First-principles data

1. dissociative electron attachment to gas-phase GaHFCl yielding GaHF⁻ + Cl: B2GP-PLYP-D3(BJ)//ωB97X-D3(BJ) (remark: not checked against measurements) thermochemical threshold at 0 K 2.68 eV
2. monoclinic Hf0.5Zr0.5O2, space group P21/c, with Lu on 3.12% and Ta on 3.12% of cation sites, stress-free, Hf15Zr15LuTaO64 SQS supercell, one configuration: PBEsol ⟨ε^S⟩, static relative permittivity 19.6, minimum principal value of the static relative permittivity tensor at fixed strain 16.0, intermediate principal value of the clamped static dielectric tensor 20.3, largest principal static εr at constant strain 22.4
3. Si0.5Ge0.5(100)-(2×1) with one H per dimer atom, after adsorption of 0.8 HF per nm², reaction HF(g) → HF(surface, split or whole), surface area of 1.23 nm² per cell: rev-vdW-DF2//r2SCAN+rVV10 (remark: r2SCAN+rVV10 missed its lab check on metals; a rebuilt layer, which a real surface needn't reach; one random arrangement of the alloy) coverage-averaged reaction energy, 0 → this coverage -1.08 eV
4. gas-phase dissociation Ga(acac) → Ga + acac, acac: acetylacetonato: PBE0-D3(BJ)//ωB97X-D3(BJ) (remark: not checked against measurements) bond strength (BDE, 0 K) 4.25 eV
5. α-quartz GeO2 (P3_121, no. 152), N-on-O substitution (N(O)), charge 0, spin 1/2, about C1 symmetry, nucleus: N with 2 Ge at 1.82 to 1.83 Å, part of the defect and with the most spin: HSE06 (remark: the sign means little, as η is near 1) ¹⁴N nuclear quadrupole coupling constant 4.41 MHz, quadrupole asymmetry parameter 0.92
6. gas-phase reaction Co(iPr-amd)2 → Co(iPr-amd) + iPr-amd, iPr-amd: N,N'-diisopropylacetamidinate: rev-vdW-DF2//PBE0-D3(BJ) (remark: not checked against measurements) ΔH_298K of reaction 362.9 kJ mol⁻¹
7. gas-phase reaction MgCp2(NMe3) → MgCp2 + NMe3: ωB97M(2)//PBE0-D3(BJ) (remark: not checked against measurements) bond dissociation energy at 298 K (as an enthalpy) 20.0 kJ mol⁻¹
8. the reaction Ru(C2H5)* → Ru(C2H4)* + H* on Ru(0001): optB88-vdW//rev-vdW-DF2 (remark: the same calculation in rev-vdW-DF2 missed its lab check; the barrier may be too low, as DFT didn't follow the whole path) activation barrier relative to the adsorbed reactant 0.18 eV
9. a-GaZnO (Ga:Zn = 1:5), Zn atom (neighbours O at 1.86, 1.88 and 1.92 Å; nearest metal Ga at 2.72 Å; 2.29 Å from the defect) at an O vacancy (charge +1; the missing O was bonded to 1 Ga and 3 Zn; nearest metals Ga at 1.8 Å, Zn at 2.3 Å, Zn at 2.3 Å, Zn at 2.4 Å and Zn at 3.5 Å): LAK on r2SCAN geometries (remark: a learned potential made the glass; this form is never the stable one in HSE06) integrated s spin density within the atom's PAW sphere -0.002 electrons, α minus β p-electron population in the atom's PAW sphere 0.005 electrons, d-orbital spin population in the atom's PAW sphere 0.012 electrons
10. breaking of the Al-O bond by H3PO4(aq) in aluminum silicate modeled as the cluster Al(OH)2(H2O)-OSi(OH)3, 3 added explicit waters, c(etchant) = 1 mol/L, via initial addition of the new group to the metal: LC-ωPBE-D3(BJ)/SMD//B3LYP-D4 (remark: this method missed its lab check; includes the metal's uptake of water; the metal may hold too few waters; forms with a further bridge, which can be much lower, were left out) relative Gibbs energy of the pre-reactive complex (25 °C, separated reactants as zero) -13.4 kJ mol⁻¹, Gibbs free energy change at 25 °C from the separated reactants to transition state 1 (Al-O bond-forming step) 5.7 kJ mol⁻¹, relative Gibbs energy of intermediate 1 (bond intact, new group other than H2O on the metal center, 25 °C, separated reactants = 0) -3.7 kJ mol⁻¹, Gibbs free energy of TS2 (2 H transfers) relative to the separated reactants at 25 °C -2.4 kJ mol⁻¹, ΔG of the second intermediate vs. separated reactants (bond intact, new ligand other than H2O on the metal, 25 °C) -40.4 kJ mol⁻¹, G(TS3, 2 H transfers) − ΣG(isolated reactants) at 25 °C -4.6 kJ mol⁻¹
11. α-Al2O3 (R-3c, no. 167), complex formed by interstitial H and a N-on-O substitution (H(i)–N(O)), charge +1, spin 1/2, about C1 symmetry, nucleus: Al with 5 O at 1.83 to 1.94 Å, 1 N at 1.93 Å and 1 H at 2.06 Å, 1.93 Å from the atom with the most spin: DD-PBE0 on HSE06 geometries ²⁷Al CQ -3.86 MHz, Voronoi spin population of the atom 0.000 electrons
12. clean Pt(111) surface, reaction HfCl4 → HfCl3* + Cl* at a full inhibitor layer of (dimethylamino)trimethylsilane (bound by SiMe3(NMe2) → SiC5H14N* + ½ H2; 1.8 per nm²), A = 1.67 nm² per cell: r2SCAN+rVV10 (remark: not checked against measurements; the inhibitors move aside, over an unknown barrier; the top may be a constrained point on the way into the layer) transition-state energy referenced to the reactants at infinite separation -0.14 eV, ETS(inhibited) − ETS(uninhibited), each at its best site 1.54 eV